DFT results

orthorhombic IrSi(001) surface, film thickness 9.4 Å by GGA-PBE -> average DOS within approximately ±0.2 eV of the Fermi level 0.539 states/eV per atom
cubic KBH4 (F-43m, cubic) by GGA-PBE -> computed Eg (direct) 6.400 eV
tetragonal FeSe (P4/nmm, tetragonal) by vdW-DF-C09 (remark: doubtful: it includes the strain energy of another functional's geometry) -> formation enthalpy -0.1 eV per atom; vs experiment: formation enthalpy = -75.3 kJ/mol, or -0.39 eV/atom (298 K)
orthorhombic Li2SiO3 (Cmc2_1, orthorhombic), neutral lithium-on-silicon antisite defect (Li_Si), cell size N_atoms = 36 by r²SCAN -> mean outward relaxation of the nearest neighbours around the defect 0.143 angstrom, max. displacement of host atoms 0.398 angstrom
monoclinic Cr2ZnO2Se2 (Cm, monoclinic), bismuth on the selenium site (Bi_Se) (site 2 of 3), 1-in-8 replacement by r²SCAN -> net spin magnetisation per cell 23 Bohr magnetons, max. atomic spin moment ms 2.573 Bohr magnetons
monoclinic AlGa2As3 (Cm, monoclinic), neutral arsenic vacancy (V_As) (next to 1 Al and 3 Ga), (001) biaxial strain ε = -1%, 30-atom cell, relative to the pure elements by GGA-PBEsol (remark: doubtful) -> defect formation enthalpy ΔHf 3.2 eV
trigonal ordered HfSe1.5S0.5 (P-3m1, trigonal) by r²SCAN+rVV10 -> elastic tensor component C44 10.42 GPa, νH 0.217
monoclinic Cd4ZnMgO6 (Cm, monoclinic) by LAK (remark: doubtful: it includes the strain energy of another functional's geometry) -> formation enthalpy -1.7 eV per atom
wurtzite AlN (P63mc), neutral N vacancy, 36-atom cell, N-rich by GGA-PBE (remark: doubtful: it includes the strain energy of another functional's geometry) -> defect formation enthalpy ΔHf 6.3 eV
orthorhombic ordered W0.5Mo0.5Si2 (Cmmm, orthorhombic), neutral tungsten vacancy (V_W), cell size N_atoms = 48 by DFT-LDA -> average DOS within approximately ±0.4 eV of the Fermi level 0.100 states/eV per atom
monoclinic SnGeBi4S8 (C2/m, monoclinic), nanosheet, 2-layer-thick film by DFT-LDA -> electron affinity (EA) 5.8 eV
monoclinic Ti3CN2 (C2/m, monoclinic) by DFT-LDA (remark: doubtful: it includes the strain energy of another functional's geometry) -> formation enthalpy -1.8 eV per atom